Simulation summary

[HSE06 hybrid DFT] Si5C3Ge2 (Imm2): enthalpy of formation = 0.15 eV/atom
[r2SCAN meta-GGA] Ba₂Lu₂AgAuSe₂Te₄ (Amm2): mh* (harmonic average over directions) = 0.308 m0
[HISS] brownmillerite Sr₂In₂O₅ (Ima2), -1% [001] uniaxial strain: computed minimum vertical band gap = 2.998 eV
[r2SCAN meta-GGA] Zr₄NiCu (I422): lowest zone-centre optic mode frequency (negative when imaginary) = 109.3 cm^-1
[LDA (VWN)] MgBeZn₂S₄ (R3m): computed VBM–CBM gap = 2.46 eV
[r2SCAN meta-GGA] Ca₃NSb (P6₃/mmc): mh* (harmonic average over directions) = 0.224 m0
[r2SCAN meta-GGA] CsRb₂ScP₂O₈ (P3̄m1) (remark: doubtful): mh* (harmonic average over directions) = 2.798 m0
[r2SCAN meta-GGA] SrPtAuIn (R3m): enthalpy of formation = -0.72 eV/atom
[DFT (PBEsol)] SrAg5Cd (I-4m2): stiffness matrix element C33 = 140.7 GPa, stiffness matrix element C44 = 18.87 GPa, Hill-averaged Poisson ratio = 0.362, isotropic aggregate VP = 3.546 km/s, transverse sound velocity vt of the polycrystalline aggregate = 1.649 km/s, Debye temperature from elastic constants = 203.3 K
[r2SCAN meta-GGA] InGa₆As₅Sb₂ (Imm2), (001)-plane biaxial strain: +2%, cell clamped out of plane: ⟨dNN⟩ = 2.555 Å, shortest As–neighbor distance in the first coordination shell = 2.517 Å, longest As bond length in the first coordination shell = 2.649 Å
[MS-B86bl] Ti2Al3 (P4/m): density of states N(E) averaged over approximately EF ± 0.2 eV = 0.590 states/eV per atom
[HSE06 hybrid DFT] SrZrO₃ (Pnma), [010], [100] shear strain component = +2.25%: computed minimum vertical band gap = 5.326 eV